DFT results

Compound  Space group  System  Theory  Remark  Quadrupole coupling eQVzz/h of ⁷⁵As [MHz]  Net spin on the atom (in its Voronoi cell) [electrons]
zinc-blende gallium monoarsenide  F4̄3m, No. 216  Sn-for-As substitution, charge 0, spin 1/2, about C1 symmetry, nucleus: As with 4 Ga at 2.45 to 2.47 Å, 4.05 Å from the atom with the most spin  PBEsol on HSE06 geometries  probably depends on the cell's size; sensitive to the k-mesh  12.4  0.042